SnGe3O4 (space group R3); DFT-PBEsol; highest Γ-point phonon frequency of the simulation cell 482.2 cm-1; excess enthalpy over a mechanical mixture of P213 SnO and P213 GeO -6.282 meV per atom